Calculated properties

formula; symmetry; functional; colour CIELAB (L*); colour CIELAB (a*); colour CIELAB (b*); colour CIELAB (C*)
Pd5InSi; P4/mmm; r²SCAN; 84; -1; 4; 4
V-Mo-Cr compound VMo3Cr4; Pmmm; r²SCAN; 82; 0.00; 1; 1
Sr-Mg-In compound Sr2MgIn2; C2/m; r²SCAN; 80; 1; 7; 7
Sc-Ru-Pd compound Sc4RuPd3; P4/mmm; r²SCAN; 73; 5; 14; 15
Ta2VC2 (tantalum vanadium carbide); R-3m; r²SCAN; 77; -3; -2; 3
La-Al-Sn compound LaAlSn; P-6m2; r²SCAN; 73; 3; 2; 4
C14 MoBe2; -; r²SCAN; 81; 3; 0.00; 3
Zr2WSi2; P4/mbm; r²SCAN; 76; 0.00; 2; 2
Ti2Pd9Ag; P4/mmm; r²SCAN; 84; 2; 0.00; 2
Y-Co-Au-Al compound Y2CoAuAl4; Amm2; r²SCAN; 78; 3; 2; 3
Ba-Pt-Au-Zn compound Ba2PtAuZn6; Fm-3m; r²SCAN; 76; -1; -6; 6
Sr-Pd-Au compound SrPd2Au4; I4/mmm; r²SCAN; 78; 4; 4; 6
MgTaIr2; Pmmm; r²SCAN; 75; 2; 0.00; 2
Zr2InBi2; P4/mbm; r2SCAN+rVV10; 76; 3; -1; 3
Th3P4-type La3S4; -; r²SCAN; 49; 0.00; -8; 8
Ca-Mg-Ag compound Ca3Mg2Ag3; P63/mcm; r²SCAN; 89; 0.00; 6; 6
B19 WIr; -; r²SCAN; 76; -2; -4; 4
Pd-Au-In compound Pd5Au4In; P4/mmm; r²SCAN; 82; 1; 6; 7
Co23B6; Fm-3m; r²SCAN; 82; 0.00; 3; 3
Ca-Pd-Sn compound Ca3Pd2Sn3; C2/m; r²SCAN; 78; 2; 8; 8
MgAg2ZnGa2; P21/m; r²SCAN; 87; -1; -1; 2
CaNiAgGe; P4/nmm; r²SCAN; 79; 1; 9; 9
La-Ag-Zn compound La3Ag2Zn2; Immm; r²SCAN; 84; 2; 10; 10
Au4Zn5; C2/m; r²SCAN; 90; -1; 5; 5